Calculated properties

## Ga₇AlO₁₂ in P1̄, metal: Al, role: anode
hybrid DFT (HSE06) results
average voltage vs. Al down to 0.05 V: 1.00 V
specific capacity for aluminum down to 0.05 V: 796 mAh/g
relative volume change upon reaction with aluminum down to 0.05 V: 48 %